First-principles data

orthorhombic BaTaInSi<sub>2</sub> (Cmmm, #65)
functional: revTPSS
remark: doubtful: it includes the strain energy of another functional's geometry
formation energy: -0.08 eV atom⁻¹